Q: What does HSE06 on r2SCAN geometries give for an O atom (bonded to 3 Ga; 3.04 Å from the defect) at an O vacancy holding one H (charge +1; as H on metal; the missing O was bonded to 3 Ga; nearest metals Ga at 1.9 Å, Ga at 2.1 Å, Ga at 2.4 Å, Ga at 3.4 Å and Ga at 3.6 Å) in amorphous In-Ga oxide (In:Ga = 1:5) (remark: such values missed their lab check; a learned potential made the glass; includes a lasting rearrangement of the glass)?
A: The quadrupole coupling C_Q of ¹⁷O is 7.14 MHz.

Q: What does HSE06-D3(BJ)//r2SCAN+rVV10 give for a neutral Ga atom on Si's site in H-covered Si(001)-2×1, strained by −3.0% in its plane (2.22 nm² cell) (remark: its electronic state is in doubt; its k-points omit Γ, so the gap may be too wide)?
A: The computed gap of the thin slab with its surface states (with Ga in the sixth atomic layer) is 0.20 eV, the highest occupied level of the slab (with Ga in the sixth atomic layer, relative to vacuum) is -5.02 eV, the lowest unoccupied level of the slab (with Ga in the sixth atomic layer, relative to vacuum) is -4.82 eV, the computed gap of the thin slab with its surface states (with Ga in the ninth atomic layer) is 0.19 eV, the highest occupied level of the slab (with Ga in the ninth atomic layer, relative to vacuum) is -5.00 eV and the lowest unoccupied level of the slab (with Ga in the ninth atomic layer, relative to vacuum) is -4.81 eV.

Task: estimate the PBEsol on r2SCAN geometries result for the recoil ejection of F from the surface of H-passivated Si(110) (initially one H per top-layer Si) with HF added at a coverage of 0.8 nm⁻² (fluorine at the very top of the slab, attached through 1 F–Si bond, recoiling perpendicularly outward, 0 K, 1.25 nm² cell) (remark: the same calculation in r2SCAN missed its lab check on differences between elements' cohesive energies).
Answer: frozen-atom removal energy (to take neutral F far away with every atom frozen) 6.42 eV

Task: estimate the HSE06 result for a nearest-neighbor Si(Hf)–C(O) pair in ferroelectric orthorhombic hafnium oxide (charge -1, spin 1/2, on the O site with 4 Hf at a mean 2.18 Å, about C1 symmetry, nucleus: O with 1 Si at 1.69 Å and 2 Hf at 2.07 to 2.24 Å, 2.64 Å from the atom with the most spin) (remark: this charge is never the stable one; the electron may be partly the host's own).
Answer: principal ¹⁷O hyperfine value (smallest in size) -7.63 MHz, principal ¹⁷O hyperfine value (middle in size) -7.80 MHz, principal ¹⁷O hyperfine value (largest in size) -22.3 MHz and core-polarization part of the isotropic ¹⁷O hyperfine coupling 3.65 MHz

Q: What does HSE06 give for a nearest-neighbor Si(Ge)–N(Ge) pair in α-germanium (ground-state structure at each charge state q)?
A: The transition level above the valence band top at a hydrostatic volume change of -1.5% (+1/0) is 0.083 eV.

Task: estimate the ωB97M-V/C-PCM//B3LYP-D4 result for OH⁻-induced Ge-H bond rupture in the Ge(GeH3)3-H germanium cluster, with N(CH3)4⁺, in water (reactants plus 3 explicit H2O, preformed etchant complex conc. 1 M, direct non-adduct route) (remark: this method missed its lab check; no saddle was found, so a constrained structure stands in for it; in ωB97M-V/SMD it lies below a neighboring minimum, so is no barrier from that side).
Answer: Gibbs energy of the first transition state relative to the separated reactants (Ge-O forms and Ge-H breaks, 25 °C) 120.5 kJ/mol

Q: What does r2SCAN give for θ-CuAl2(001) (Al-terminated)/WC-type TaN(0001) (Ta-terminated) CSL interface with Mn in place of Cu (substitution at the most compressed Cu site, coverage one solute per 1.08 nm², 3 and 15 surface cells matched, relative rotation 15°, TaN strained 0.1% and -3.7%) (remark: not checked against measurements; an idealized interface, with no sites tried inside the TaN)?
A: The segregation energy from a substitutional site in bulk CuAl2 (negative if bound) is 0.25 eV.

Task: estimate the r2SCAN+rVV10 on rescaled rev-vdW-DF2 geometries result for fluorine in-diffusion at the Al-terminated (001) surface of θ-CuAl2 (weakest-bound atom of a 5.5 atoms/nm² F adlayer (4 per supercell), from its preferred adsorption site to its preferred subsurface site in the top 2.15 Å, others still adsorbed) (remark: not checked against measurements; the saddle leads to a state with another adatom moved).
Answer: overall barrier (without zero-point energy) 2.03 eV

Q: What does ωB97M-V/SMD//B3LYP-D4 give for H3O⁺-assisted hydrolysis of Si(OH)3–OSi(OH)2F (a cluster mimicking SiO2) at the Si–O bond in water (3 additional explicit water molecules, 1 M etchant, associative pathway, not the lowest path found) (remark: this method missed its lab check; probably too high, as the hydronium must stay beside the bond)?
A: The Gibbs energy barrier at 25 °C (largest rise from the reactants or any minimum reached first) is 105.9 kJ/mol.

Task: estimate the HSE06 on r2SCAN geometries result for an In atom (bonded to 5 O; 3.42 Å from the defect) at interstitial H (charge +1; as a hydroxyl; nearest metals Ga at 2.3 Å, Ga at 2.6 Å, In at 2.7 Å, Zn at 3.2 Å and In at 3.2 Å) in amorphous In-Ga-Zn oxide (In:Ga:Zn = 4:1:1) (remark: such values missed their lab check, which had only other elements; a learned potential made the glass).
Answer: quadrupole coupling C_Q of ¹¹⁵In 292 MHz

Task: estimate the r2SCAN+rVV10 result for the band of the antisymmetric Ti-Cl stretch of Cl bonded to Rh and Ti (one mode per cell) at the reacting site before the step TiCl3* → TiCl2* + Cl* (earlier: TiCl4 dissociates at its bond to Cl) on bare rhodium (111) substrate (cell covering 1.0 square nanometres).
Answer: mean length of the stretching bonds 2.313 Å and Cartesian force constant between the bond's two atoms (along the bond) 7.8 eV/Å²

Q: What does HSE06 on r2SCAN geometries give for an In atom (bonded to 5 O; to 6 O without the defect; 2.36 Å from the defect) at an O vacancy (charge +2; the missing O was bonded to 4 In; nearest metals In at 2.4 Å, In at 2.4 Å, In at 2.5 Å, In at 2.6 Å and Zn at 3.7 Å) in a-InZnO (In:Zn = 5:1) (remark: such values missed their lab check, which had only other elements; a learned potential made the glass)?
A: The quadrupole coupling C_Q of ¹¹⁵In is 297 MHz.

Task: estimate the PBE0-D3(BJ) on r2SCAN+rVV10 geometries result for the reaction Ga-O + NH3 → Ga-NH2 + H-O of one molecule with one Ga-O bond in non-crystalline InGaZnO4 (at a representative 1.84 Å Ga–O bond, with the attacked Ga coordinated by 4 O, and the leaving O by 2 Ga and 1 Zn at 115° and 122° to that bond) (remark: barely checked against measurements; a learned potential made the glass; other bonds change too; probably about 0.2 eV too low, to judge by coupled cluster on molecules; the search is unsure in glasses with a metal; the attacked bond doesn't fully break; includes a lasting rearrangement of the glass).
Answer: transition-state energy (relative to the free gas and the empty glass) 1.86 eV

Q: What does r2SCAN give for an O atom (bonded to 2 Ga and 1 Zn; 2.69 Å from the defect) at an O vacancy holding two H (charge 0; as two H on metals; the missing O was bonded to 2 Ga and 2 Zn; nearest metals Ga at 2.2 Å, Ga at 2.4 Å, Zn at 2.5 Å, Zn at 2.6 Å and Ga at 3.6 Å) in a-GaZnO (Ga:Zn = 2:1) (remark: such values missed their lab check; a learned potential made the glass)?
A: The quadrupole coupling C_Q of ¹⁷O is 5.52 MHz and the field-gradient asymmetry η is 0.25.

Task: estimate the PBEsol result for an individual cobalt adatom on a two-monolayer pseudomorphic zinc film on Cu(111) (remark: the same calculation in r2SCAN+rVV10 missed its lab check on metal adatoms; the added element's arrangement is assumed).
Answer: adsorption energy from the free atom (negative if bound) -2.970 eV

Q: What does rev-vdW-DF2 give for the reaction Si3H8* → SiH3SiH2* + SiH3* on Ni/Si-terminated NiSi(111) precovered with 8.6 CO per nm² (1.16 nm² of surface per periodic cell) (remark: this method missed its lab check on clean surfaces' barriers; the barrier may be too high, as the path starts above the reactants' lowest state; the surface itself rearranges; the layer rearranges into a higher form than its reference, and a lower one may exist)?
A: The energy of the transition state relative to the gas-phase reactant is 2.93 eV and the energy of the transition state less that on the clean surface, both relative to the gas is 3.00 eV.